Calculated properties

Within Eliashberg theory (on r2SCAN's linear response, with PBEsol's spin-orbit correction), hexagonal ScPt<sub>2</sub>Al intermetallic (P6<sub>3</sub>/mmc) (spin-orbit: if heavy) is found to have a coherence length without defects in r2SCAN, with any correction for spin-orbit coupling of 564 nm and a product of λ and the phonons' mean square energy in r2SCAN, with any correction for spin-orbit coupling of 176 meV². Within r2SCAN, with independent particles, cubic DyHg intermetallic (Pm-3m) is found to have a film's extinction coefficient k at 193 nm of 2.08, a film's refractive index n at 193 nm of 1.11 and a thickness for an optical density of 3 at 193 nm of 54 nm. Within DFT (r2SCAN), K2GaAlO4 (Pbca) is found to have an energy of formation of -2.43 eV/atom. a trigonal HfTa<sub>8</sub>Pt<sub>8</sub>AuAl<sub>9</sub>(0001) slab (P31m) was studied in DFT (r2SCAN) (remark: may be polar), where its surface energy equals 1.91 J/m2. Within r2SCAN+rVV10, Li2SnS3 (C2/m) is found to have a shear modulus of 35 GPa and a Young's modulus of 85 GPa. Within hybrid DFT (HSE06), orthorhombic GaAlTeO<sub>6</sub> (Cmmm) is found to have an energy of formation of -1.87 eV/atom. Within DFT (r2SCAN), Zr8N9 (P-31m) is found to have a net moment of 0.00 μB/atom. Within DFT (r2SCAN), trigonal Al<sub>5</sub>Nb<sub>3</sub>O<sub>12</sub> (aluminum niobium oxide) (P-3c1) is found to have a volume of 9.9 Å³/atom.